Calculations on Na$_{3}$Li$_{2}$SbO$_{5}$ [Cm, no. 8] with r²SCAN yield a mixing energy relative to Li$_{5}$SbO$_{5}$ and Na$_{5}$SbO$_{5}$ in the C2/m structure of 37.42 meV/atom. Calculations on CdHg$_{2}$SSe$_{2}$ [Cmc2$_{1}$, no. 36] with N12 yield a calculated E$_{g}$ of 0.00 eV.